Calculated properties

## Ag4Si in I-42m
r2SCAN meta-GGA results
DOS near E_F (about ±0.2 eV): 0.111 states/eV per atom
intraband plasma frequency ω_p (isotropic average): 3.181 eV
intraband plasma frequency ω_p (E ∥ ab): 3.002 eV
c-axis Drude plasma frequency: 3.513 eV
ρ × λ (directional average): 42.71 10⁻¹⁶ Ω m²
basal-plane ρλ: 46.35 10⁻¹⁶ Ω m²